Computed values

Calculations on a surface Si atom (bonded to 3 Si, and to F of the adsorbate; 0.3 Å below the adsorbate-free surface's top heavy atom) beside reacted SiF4 (split into F3Si (on Si) and F (on Si)) on bare Si(100), with buckled dimers (p(2×2)) (coverage 0.85 per nm²) with HSE06 ΔSCF on r2SCAN+rVV10 geometries (remark: its lab check passed, but had no case like this; other products may be lower) yield a Si 2p3/2 core-electron binding energy (CEBE) from the adsorbate-free substrate's vacuum level on a scale anchored to one measured line of 105.47 eV and a Si 2p3/2 core-level shift with respect to the substrate line of 1.18 eV. With HSE06 ΔSCF on r2SCAN+rVV10 geometries, we obtain for a surface Si atom (bonded to 4 O, and to O of the adsorbate; 1.5 Å below the adsorbate-free surface's top heavy atom) beside intact adsorbed iPrOH on dried amorphous SiO2 substrate with exposed, strained silicon sites and 1.4 × 10¹⁴ free OH groups per cm² (coverage 0.69 per nm²) (remark: its lab check passed, but had no case like this; one small patch, and a learned potential made the glass; the surface is metastable, as it has a lower form; at best metastable, as a reacted form is lower) a Si 2p3/2 core-electron binding energy (CEBE) from the adsorbate-free substrate's vacuum level on a scale anchored to one measured line of 109.65 eV and a Si 2p3/2 core-level shift with respect to the substrate line of 0.80 eV.